First-principles data

| Crystal | Space group | Method | Remark | Mixing energy relative to MgBeAsH and ZnBeAsH in the P3m1 structure [meV atom⁻¹] |
|---|---|---|---|---|
| MgZn2Be3As3H3 | #146 | PET-OMat-S (machine-learned potential) | doubtful: the cell and its end members may not have kept one structure | -0.228 |